Computed values

* WOF4 adsorbed on Si-terminated tetragonal WSi2(112) precovered with 12.1 O per nm², 1.24 nm² cell: rev-vdW-DF2 (remark: the surface itself rearranges; an adsorbed state may be short-lived; it may split as it lands; may include a further rebuilding of the surface) minimum bond length from adsorbed-species fluorine to surface silicon 1.74 angstrom, max. W-F bond length (adsorbate) 2.19 angstrom, W–O bond length in the adsorbate 1.68 angstrom